r²SCAN predicts that SrBi7 (Pm-3m) has a least plasma energy over polarisations of 6.48 eV, a share of sunlight that a flat surface absorbs of 8 %, a plasmonic quality −ε1/ε2 at 633 nm of 7.22, a reflectance at 633 nm of 95 % and a transmittance of daylight through a film 10 nm thick of 43 %.
r2SCAN+rVV10 predicts that KInC₄ (P6/mmm, hexagonal) has a least plasma energy over polarisations of 0.42 eV, a share of sunlight that a flat surface absorbs of 59 %, a plasmonic quality −ε1/ε2 at 633 nm of 0.00, a reflectance at 633 nm of 14 % and a contrast of the reflectance between polarisations at 633 nm of 6 points.
r2SCAN+rVV10 predicts that Lu2C2IBr (Cm) has a least plasma energy over polarisations of 0.52 eV, a share of sunlight that a flat surface absorbs of 58 %, a plasmonic quality −ε1/ε2 at 633 nm of 0.00 and a reflectance at 633 nm of 34 %.
PBEsol predicts that RaAu (Cmcm, orthorhombic) (wavelength: 633, thickness: 10) has a least plasma energy over polarisations of 3.60 eV, a ratio of the second-greatest to the greatest of the three principal plasma energies of 0.83, a reflectance at 633 nm of 50 %, a plasmonic quality −ε1/ε2 at 633 nm of 0.24, a lightness L* of 74 and a redness a* of -1.
r2SCAN+rVV10 gives rocksalt InTe a least plasma energy over polarisations of 6.80 eV, a share of sunlight that a flat surface absorbs of 38 %, a plasmonic quality −ε1/ε2 at 633 nm of 0.00, a reflectance at 633 nm of 29 %, a transmittance of daylight through a film 10 nm thick of 29 % and a contrast of the reflectance between polarisations at 633 nm of 0 points.
PBEsol gives Au₄Sn₅ (I4/m, tetragonal) (wavelength: 633, thickness: 10) a least plasma energy over polarisations of 4.73 eV, a reflectance at 633 nm of 72 %, a plasmonic quality −ε1/ε2 at 633 nm of 0.69, a lightness L* of 88, a redness a* of 0.00 and a yellowness b* of 1.
r2SCAN+rVV10 predicts that LuHBr (P4/nmm, tetragonal) has a least plasma energy over polarisations of 1.27 eV, a share of sunlight that a flat surface absorbs of 68 %, a plasmonic quality −ε1/ε2 at 633 nm of 0.00, a reflectance at 633 nm of 26 % and a share of daylight that a film 10 nm thick passes of 51 %.
r²SCAN predicts that CsRb₃Hg₃ (P6₃/m, hexagonal) has a least plasma energy over polarisations of 1.30 eV, a share of sunlight that a flat surface absorbs of 48 %, a transmittance of daylight through a film 200 nm thick of 0.0 % and a ratio of the second-greatest to the greatest of the three principal plasma energies of 0.44.